Computed values

ZrTa₃Si₄Te₄ (space group I4mm) / SevenNet-l3i5 (machine-learned potential) (remark: doubtful: it includes the strain energy of another functional's geometry) / energy of mixing from TaSiTe and ZrSiTe in the P4/nmm structure 12.72 meV/atom
ZrTaSi₂Te₂ (space group Imma) / HSEsol (remark: doubtful: it includes the strain energy of another functional's geometry) / energy of mixing from TaSiTe and ZrSiTe in the P4/nmm structure 8.463 meV/atom